compound & system & theory & remark & result \\
\hline
cyclo[C(C(C)(CH2))CCC(CH3)(O)CHCH]* + O* → cyclo[C(C(C)(CH))CCC(CH3)(O)CHCH]* + OH* on Ru(10-11) & - & harmonic transition-state theory on rev-vdW-DF2 & this method missed its lab check on barriers & lg(kf/s⁻¹) at 200 °C, site-normalised, unit coverages -4.6; lg(kf/s⁻¹) at 300 °C, site-normalised, unit coverages -1.5; lg(kf/s⁻¹) at 400 °C, site-normalised, unit coverages 0.7; common logarithm of the rate constant of the back reaction in s⁻¹ per site, at 300 °C and unit coverages 4.0 \\
the reaction NH3* + F* → NH2* + HF* on Mo(321) precovered with 7.2 F per nm² & 1.11 nm² cell & harmonic transition-state theory on rev-vdW-DF2 & this method missed its lab check on clean surfaces' barriers & lg(kf/s⁻¹) at 200 °C, site-normalised, unit coverages -0.9; lg(kf/s⁻¹) at 300 °C, site-normalised, unit coverages 1.4; lg(kf/s⁻¹) at 400 °C, site-normalised, unit coverages 3.1 \\